ZrSn₂O₆ [Cmmm] (temperature: 300) was studied in DFT-HSE06, where its phonon thermal conductivity in the direction of highest conductivity at 300 K from HSE06 Boltzmann transport calculations equals 36.05 W m-1 K-1, its average lattice thermal conductivity without isotope scattering at 300 K from the Boltzmann transport equation using HSE06 equals 27.25 W m-1 K-1, its τ_4ph⁻¹/τ_tot⁻¹ for heat-carrying phonons at T = 300 K (HSE06, Boltzmann equation) equals 4.0 %, its phonon mean free path at 50% cumulative lattice thermal conductivity at 300 K (BTE, HSE06) equals 59.8 nm, its 300 K lattice thermal conductivity (LTC) along a from the Peierls–Boltzmann equation using HSE06 equals 21.04 W m-1 K-1 and its HSE06 phonon thermal conductivity in the b direction at 300 K from Boltzmann transport theory equals 22.18 W m-1 K-1.

Within DFT-HSE06, AlV(BO3)2 [R-3] (temperature: 300, grain: 20) (remark: without scattering by spins) is found to have a phonon thermal conductivity in the direction of highest conductivity at 300 K from HSE06 Boltzmann transport calculations of 34.39 W m-1 K-1, an average lattice thermal conductivity without isotope scattering at 300 K from the Boltzmann transport equation using HSE06 of 33.55 W m-1 K-1, a 300 K lattice thermal conductivity (LTC) along a from the Peierls–Boltzmann equation using HSE06 of 34.39 W m-1 K-1, a HSE06 phonon thermal conductivity in the b direction at 300 K from Boltzmann transport theory of 34.39 W m-1 K-1 and a κ_L along c at 300 K (HSE06, phonon BTE) of 30.91 W m-1 K-1.

Within DFT-HSE06, ilmenite-type potassium metaantimonate (temperature: 300) is found to have a phonon thermal conductivity in the direction of highest conductivity at 300 K from HSE06 Boltzmann transport calculations of 8.40 W m-1 K-1, an average lattice thermal conductivity without isotope scattering at 300 K from the Boltzmann transport equation using HSE06 of 6.42 W m-1 K-1, a τ_4ph⁻¹/τ_tot⁻¹ for heat-carrying phonons at T = 300 K (HSE06, Boltzmann equation) of 6.4 %, a phonon mean free path at 50% cumulative lattice thermal conductivity at 300 K (BTE, HSE06) of 33.9 nm, a 300 K lattice thermal conductivity (LTC) along a from the Peierls–Boltzmann equation using HSE06 of 8.40 W m-1 K-1 and a HSE06 phonon thermal conductivity in the b direction at 300 K from Boltzmann transport theory of 8.40 W m-1 K-1.

Mg4SiS6 [Cc] was studied in DFT-HSE06, where its phonon thermal conductivity in the direction of highest conductivity at 300 K from HSE06 Boltzmann transport calculations equals 1.53 W m-1 K-1.

W₂Be₂C₃ [P6₃/mmc] (temperature: 300) was studied in DFT-HSE06 (remark: without scattering by electrons; metallic, and in good metals electrons carry most of the heat; the lattice part leaves out scattering by electrons, so may be too high), where its phonon thermal conductivity in the direction of highest conductivity at 300 K from HSE06 Boltzmann transport calculations equals 137.81 W m-1 K-1, its average lattice thermal conductivity without isotope scattering at 300 K from the Boltzmann transport equation using HSE06 equals 118.27 W m-1 K-1, its 300 K lattice thermal conductivity (LTC) along a from the Peierls–Boltzmann equation using HSE06 equals 137.81 W m-1 K-1, its HSE06 phonon thermal conductivity in the b direction at 300 K from Boltzmann transport theory equals 137.81 W m-1 K-1 and its κ_L along c at 300 K (HSE06, phonon BTE) equals 41.33 W m-1 K-1.

NdLuSc2O6 [Pmn21] was studied in DFT-HSE06, where its phonon thermal conductivity in the direction of highest conductivity at 300 K from HSE06 Boltzmann transport calculations equals 3.92 W m-1 K-1.

GeMoN₄ [R3m] (temperature: 300, grain: 20) was studied in DFT-HSE06, where its phonon thermal conductivity in the direction of highest conductivity at 300 K from HSE06 Boltzmann transport calculations equals 114.79 W m-1 K-1, its average lattice thermal conductivity without isotope scattering at 300 K from the Boltzmann transport equation using HSE06 equals 122.41 W m-1 K-1, its τ_4ph⁻¹/τ_tot⁻¹ for heat-carrying phonons at T = 300 K (HSE06, Boltzmann equation) equals 1.3 %, its phonon mean free path at 50% cumulative lattice thermal conductivity at 300 K (BTE, HSE06) equals 288.8 nm, its 300 K lattice thermal conductivity (LTC) along a from the Peierls–Boltzmann equation using HSE06 equals 93.47 W m-1 K-1 and its HSE06 phonon thermal conductivity in the b direction at 300 K from Boltzmann transport theory equals 93.47 W m-1 K-1.

ceria (CeO2) [Fm-3m] (temperature: 300) was studied in DFT-HSE06, where its phonon thermal conductivity in the direction of highest conductivity at 300 K from HSE06 Boltzmann transport calculations equals 13.37 W m-1 K-1, its average lattice thermal conductivity without isotope scattering at 300 K from the Boltzmann transport equation using HSE06 equals 13.38 W m-1 K-1, its τ_4ph⁻¹/τ_tot⁻¹ for heat-carrying phonons at T = 300 K (HSE06, Boltzmann equation) equals 5.2 %, its phonon mean free path at 50% cumulative lattice thermal conductivity at 300 K (BTE, HSE06) equals 7.3 nm, its 300 K lattice thermal conductivity (LTC) along a from the Peierls–Boltzmann equation using HSE06 equals 13.37 W m-1 K-1 and its HSE06 phonon thermal conductivity in the b direction at 300 K from Boltzmann transport theory equals 13.37 W m-1 K-1. When CeO2 (Fm-3m) is measured, the thermal conductivity is 12 W/(m K) (fluorite).